Simulation summary

At the rev-vdW-DF2 level, CH2OH adsorbed on the (211) surface of iridium precovered with 1.6 hfac per nm² (1.82 nm² cell, hfac: hexafluoroacetylacetonate) shows a net Bader charge on the adsorbate of -0.04 e, a work function change on adsorption of -0.36 eV and a highest harmonic wavenumber of the adsorbate of 3607 cm-1.
According to optB86b-vdW, the AbbA BccB → AbbA CaaC sliding transition in GaSe-type In2SeTe bilayers with Se faces at the interface (Te-In-In-Se below, Se-In-In-Te above) (sites lettered from the bottom, anions in capitals) (remark: not checked against measurements; sensitive to the choice of valence shells) has an energy of a shear domain wall (Frenkel-Kontorova model) of 0.703 eV/nm, an energy of a tensile domain wall (Frenkel-Kontorova model) of 1.156 eV/nm and a width of a tensile domain wall (Frenkel-Kontorova model) of 4.95 nm.
According to transition-state theory on r²SCAN+rVV10, an adsorbed Co monomer on Ta(110) stretched biaxially by 1.5% (remark: not checked against measurements; functionals disagree on its spin) has a rate per path of hopping in the easiest direction (25 °C) of 8200 s⁻¹, a rate per path of hopping in the easiest direction (100 °C) of 420000 s⁻¹, a rate per path of hopping in the easiest direction (250 °C) of 3.7e+07 s⁻¹ and a rate per path of hopping in the easiest direction (400 °C) of 4.4e+08 s⁻¹.
According to PBEsol on HSE06 geometries, vanadium on the germanium site in argutite (germanium(IV) oxide) (charge -1, spin 1, about D2h symmetry, nucleus: V with 6 O at 1.97 Å, part of the defect and with the most spin) (remark: not checked against measurements) has a quadrupole coupling eQVzz/h of ⁵¹V of 9.42 MHz.
At the HSE06 hybrid DFT level, interstitial iron (Fe_i) diffusion in zircon (ZrSiO4) (path: the lowest for long-range travel along one line, charge +3) (remark: the supercell may bias an open shell's anisotropy; not checked against measurements) shows a slope of the migration barrier with tensile biaxial strain in the (001) plane of -54 meV/% and a slope of the migration barrier with tensile strain under uniaxial stress along [100] of -26 meV/%.
According to PBEsol + Landauer transport, Ag at the Σ5 (310)[001] symmetric tilt grain boundary in bcc W (substituting for W, 6.3 solute atoms per nm²) (remark: the same calculation in r2SCAN missed its lab check on pure metals' clean boundaries; the solute changed the boundary's structure; may not be converged) has a specific resistance added to the clean boundary's of 0.82 fΩ m², a specific resistance of 1.84 fΩ m², a mean electron reflection probability of 63.7 % and a Landauer conductance per area of 0.3454 ×10¹⁵ S/m².
At the HSE06-D3(BJ)//r²SCAN+rVV10 level, the reaction O-Ni(C5H5)* + H2S → O-Ni(SH)* + CpH (co-reactant's ligand exchange; following O-H* + NiCp2 → O-Ni(C5H5)* + CpH; the grafted Ni is bonded to one O of the surface) on low-cristobalite SiO2(101) with 4.9 single silanol groups per square nanometre (1.63 nm² cell) (remark: r2SCAN+rVV10 missed its lab check on barriers; a spin crossing wasn't calculated; its electronic state is in doubt) shows an activation barrier (from the adsorbed state) of 1.38 eV.
According to B3LYP-D4/C-PCM with no outer waters, aqueous [Co(C3H4N2)(OH)(H2O)4]²⁺ (octahedral, singlet, ligand bound by 1 ring N, protonated at ring N; ligand, in any protonation state: imidazole) has a highest harmonic wavenumber of 3794 cm-1.
At the dielectric-dependent range-separated hybrid r²SCAN level, hydrogen ad-atom on a free-standing BiOCl sheet one layer thick (remark: the defect holds the carrier little better than the perfect sheet does; such values missed their lab check) shows a transition level above valence band (-1/-2) of 4.87 eV, a transition level below conduction band (-1/-2) of 0.06 eV and a transition level relative to the vacuum level (-1/-2) of -3.94 eV.
According to r2SCAN meta-GGA, the polar Pca2₁ phase of ZrO2 with 6.25 cat.% Ga and compensating vacancies on 1.56% of O sites ((001) film at -3% biaxial strain, one quasi-random Zr30Ga2O63 cell, uniform polarization reversal through the tetragonal structure) (remark: the same calculation in r2SCAN+rVV10 missed its lab check; real films switch at far lower fields) has an intrinsic coercive field from the path's steepest slope (forward) of 9.8 MV/cm and an intrinsic coercive field from the path's steepest slope (backward) of 6.5 MV/cm.
According to HSE06 on r²SCAN geometries, a Ga atom (with a share of the trapped electrons; neighbours O at 1.84, 1.92 and 1.99 Å; nearest metal Ga at 2.52 Å; 3.95 Å from the defect) at interstitial H (charge -1; as a hydroxyl; nearest metals Ga at 2.4 Å, Ga at 2.5 Å, Ga at 2.6 Å, Ga at 2.8 Å and Zn at 3.0 Å) in a-Ga-Zn-O (cation ratio Ga:Zn = 2:1) (remark: such values missed their lab check; a learned potential made the glass; metals trap two of the electrons; includes a lasting rearrangement of the glass) has a quadrupole coupling C_Q of ⁷¹Ga of -30.9 MHz and a field-gradient asymmetry η of 0.72.
According to r²SCAN+rVV10, anatase-phase TiO2 in which 1 La and 1 V replace Ti atoms in a cell of 16 formula units (lowest arrangement found, stress-free, space group P1) (remark: not checked against measurements) has a mean bond length of Ti of 1.943 Å, a shortest bond of Ti of 1.762 Å, an effective coordination number of Ti of 5.7, a largest displacement of Ti from its ideal site of 0.36 Å, a mean bond length of V of 1.783 Å and a shortest bond of V of 1.608 Å.